- NiRu2Mo (Imm2): HISS+SOC mean density of states in a window of roughly ±0.2 eV centred on EF 0.836 states/eV per atom, mean magnitude of the group velocity on the Fermi surface 4.211 10⁵ m/s
- GaCl (C2/m): r²SCAN+D3(BJ) calculated direct band gap 0.911 eV
- CoTi3Hf3Sb2 (P-62m): LDA mean density of states in a window of roughly ±0.4 eV centred on EF 0.848 states/eV per atom
- Fe2NbZrP2 (Pmn21): PBEsol mean density of states in a window of roughly ±0.4 eV centred on EF 0.646 states/eV per atom, isotropic shear modulus μ (Hill approximation) 141.1 GPa, E_VRH 354.7 GPa, maximum zone-centre phonon frequency ω_max of the modelled cell 441.5 cm-1, energy relative to the composition-weighted average of ZrFeP and NbFeP in their Pnma forms 5.888 meV/atom, Voigt-Reuss-Hill Poisson ratio ν_VRH 0.257
- Sn4Cu3PdSr2 (C222), La at the Sr position, 1 in 6: r²SCAN mean density of states in a window of roughly ±0.4 eV centred on EF 0.426 states/eV per atom
- WRh3 (C2/m), neutral Rh vacancy (site 2 of 3), 32-atom cell: r²SCAN mean density of states in a window of roughly ±0.4 eV centred on EF 0.708 states/eV per atom
- Y3PtAl3Si2 (P-62m), (10-10) surface, 11.8 Å film: r²SCAN surface energy per unit area 1.19 J/m^2
- Au3Sb2(010) surface (Pbam), 16.8 Å film: r²SCAN calculated band gap 0.00 eV
- Sn4AuAg9 (P-1), close pair: HSE06 mean density of states in a window of roughly ±0.4 eV centred on EF 0.263 states/eV per atom
- AlNiCoRu, (100) thin film, about 7 Å thick, with Pt for the outermost Al: PBEsol magnetization M 0.74 μB per atom
- Ti2Al (P63/mmc): r²SCAN calculated band gap 0.00 eV
- ordered PtSe1.2Te0.8 (P3m1), Cl at the Se position (site 4 of 6), 1 in 18: rev-vdW-DF2 (remark: doubtful: it includes the strain energy of another functional's geometry) substitutional energy 0.13 eV
- Hf6CN2 (P-31m), (11-20) surface, 5.6 Å film: r²SCAN WF 3.39 eV
- Al8Mo3 (C2/m), Re at the Mo position (12-fold site), 1 in 9: r²SCAN+SOC mean density of states in a window of roughly ±0.4 eV centred on EF 0.217 states/eV per atom
- MnMoAs (F-43m): PET-OMat-S (machine-learned potential) isotropic shear modulus μ (Hill approximation) 87.08 GPa, E_VRH 224.2 GPa, c11 300.3 GPa, c12 113.2 GPa, c44 83.04 GPa, Voigt-Reuss-Hill Poisson ratio ν_VRH 0.287
- AlIn2Sc4N7 (Cm), neutral Sc vacancy (site 4 of 4), 42-atom cell: rev-vdW-DF2 calculated widest gap in the density of states around EF 1.325 eV, calculated energy separation between the highest filled and lowest empty states 0.000 eV
- CuCo2Ti2(100) surface (P4/mbm), 10.0 Å film: HISS (remark: doubtful: it includes the strain energy of another functional's geometry) surface energy per unit area 2.43 J/m^2
- TaCa3N3 (Cmcm), neutral Ar interstitial, 28-atom cell, from the pure elements: LDA (remark: doubtful: it includes the strain energy of another functional's geometry) defect formation energy 3.58 eV
- Co9B2Ge4 (I-42m), neutral O interstitial, 30-atom cell, from the pure elements: optPBE-vdW (remark: doubtful: it includes the strain energy of another functional's geometry) defect formation energy 0.65 eV
- stannite Cu2CdSiTe4 (I-42m), Bi substituting for Cu, 1 in 8: PET-OMat-S (machine-learned potential) substitutional energy 1.98 eV
- ZnSnBaSb2 (Cc): optPBE-vdW mean density of states in a window of roughly ±0.4 eV centred on EF 0.146 states/eV per atom
- Ni4Co2Fe6Mn3 (P-1): PET-OMat-S (machine-learned potential) isotropic shear modulus μ (Hill approximation) 91.05 GPa, E_VRH 204.2 GPa, maximum zone-centre phonon frequency ω_max of the modelled cell 281.5 cm-1, energy relative to the composition-weighted average of MnFe2Co2 and MnFe2Ni2 in their R-3m forms -0.771 meV/atom, Voigt-Reuss-Hill Poisson ratio ν_VRH 0.121, aggregate compressional wave velocity VP 4.921 km s⁻¹
- SnTi2 (P63/mmc), Nb at the Ti position (14-fold site), 1 in 24: PBEsol substitutional energy 0.17 eV
- Ti2Ni2AlBi (I-42d): r²SCAN bulk modulus K 128 GPa
- Bi5Sn2Sr4 (P2/m): r²SCAN cell volume per atom 35.0 Å³/atom
- SnAg3La4(100) surface (I4/mmm), 8.1 Å film: r²SCAN surface energy per unit area 0.79 J/m^2
- GaCoSc2(110) surface (Fm-3m), 9.0 Å film: LDA (remark: not the ground state) mean density of states in a window of roughly ±0.2 eV centred on EF 0.789 states/eV per atom, largest local magnetic moment (spin contribution) 0.000 μ_B
- Al5InP3Sb3 (P3m1), Zn at the In position, 1 in 4: r²SCAN+rVV10 substitutional energy -0.47 eV
- NaCl-type SrS: HSE06 isotropic shear modulus μ (Hill approximation) 34.39 GPa, E_VRH 84.40 GPa, c11 114.9 GPa, c12 19.81 GPa, c44 27.62 GPa, Voigt-Reuss-Hill Poisson ratio ν_VRH 0.227
- ordered BaS0.2Se0.8 (Immm), P at the Se position (site 2 of 2), 1 in 20: r²SCAN substitutional energy 3.31 eV
- Sn3Pd12Mo (P4/mmm), Pb at the Sn position (site 1 of 2), 1 in 6: PBEsol substitutional energy 1.03 eV
- Nb7Ti (I4/mmm), W at the Nb position (site 1 of 3), 1 in 28: HSE06 substitutional energy -0.09 eV